| Compound | Symmetry | Method | Density-of-states mass of the electrons [mₑ] | Electron mass in the lightest direction [mₑ] | Electron mass in the heaviest direction [mₑ] | Electrons' distance to the next band at their edge [eV] | Density-of-states mass of the holes [mₑ] | Hole mass in the lightest direction [mₑ] |
|---|---|---|---|---|---|---|---|---|
| calcium metagermanate wollastonite | P1̄, triclinic | r2SCAN | 0.46 | 0.46 | 0.48 | 1.62 | 9.40 | 5.85 |
| Ba₂ZnTeO₆ | R3̄m, rhombohedral | r2SCAN+rVV10 | 0.40 | 0.34 | 0.63 | 1.77 | 7.03 | 2.02 |